First-principles data

Formula  Symmetry  System  Theory  Result
LaSm3Bi8O18  P2  element: O, temperature: 1200, vacancies: 2  PET-OMat corrected by r2SCAN, by classical dynamics  log10 O self-diffusivity (or upper limit) in MD simulations with a DFT-corrected force field at T = 1200 K and 2% O-site vacancy concentration -5.19 cm²/s; log₁₀ of the 1200 K O ionic conductivity σ (O vacancy fraction 2%, may be an upper limit) 0.25 log₁₀ of S/cm; activation energy of oxygen self-diffusion with 2% vacancies on the oxygen sublattice from molecular dynamics with a DFT-corrected interatomic potential 0.48 eV
Ba5Te2O11  C2/m  -  r2SCAN+rVV10  magnetic moment per atom 0.00 μ_B/atom
LiReN2  P63/mmc  -  r2SCAN meta-GGA  magnetic moment per atom 0.00 μ_B/atom
KCl3 (potassium trichloride)  Pbcn  -  r2SCAN+rVV10  cell volume per atom 28.5 Å³/atom
KBi2CuS4  P2/m  -  DFT (PBEsol)  heat of formation -0.55 eV/atom
LuAcAg2  Fm-3m  -  r2SCAN meta-GGA  ρ 9.58 g/cm^3; cohesive energy of the solid 3.60 eV/atom; DOS at the Fermi level 0.548 per eV per atom
UTaO5F  P21/c  -  r2SCAN+rVV10  heat of formation -3.23 eV/atom
CaAc3  Pm-3m  (110) slab  DFT (PBE)  work function φ 2.81 eV